Computed values

Ca/Ti co-substituted wurtzite AlN with cation-site fractions of 8.33% Ca and 8.33% Ti, (0001) film, +3% biaxial strain, one Al40Ca4Ti4N48 SQS by r²SCAN (remark: not checked against measurements) => lattice parameter a 3.279 Å, lattice parameter c 4.902 Å
cation-codoped polar orthorhombic ZrO2 containing In (3.12% of cation sites) and Ta (3.12% of cation sites), zero pressure, one Zr30InTaO64 SQS by HSE (remark: not checked against measurements) => lattice parameter a 5.269 Å, unit-cell parameter b 5.054 Å, lattice parameter c 5.082 Å
180° domain wall on the (21-30) plane in wurtzite Zn0.583Mg0.417O, array of kinks spaced 2.5 cells apart on an IDB*, wall moves as the kinks move, one random distribution of the atoms over 216 sites by r2SCAN+rVV10 => a-axis length of the single-domain crystal 3.243 Å, unit-cell parameter c in the single-domain state 5.145 Å
wurtzite GaN containing 33.3 at.% gadolinium relative to total cations, (0001) film, +1% biaxial strain, one Ga32Gd16N48 SQS by r2SCAN+rVV10 (remark: not checked against measurements) => lattice parameter a 3.438 Å, lattice parameter c 5.299 Å